formula	symmetry	case	method	remark	result
cubic Y2O3	Ia-3	Ca on Y's site next to a vacancy of O, charge -1, on the Y site with 6 O at 2.28 Å, atom: Ca with 5 O at 2.33 to 2.37 Å, part of the defect	r2SCAN	leaves out electrons in basins with no nucleus	Bader charge of Ca (ground state) 1.50 e
hafnium diboride (HfB$_{2}$)	No. 191	Ca at the Hf position	r2SCAN	-	Bader charge of Ca 1.17 e; magnetic moment of Ca 0 μB; relaxation volume 4.2 Å³; shortest Ca-B distance 2.53 Å; shortest Ca-Hf distance 3.14 Å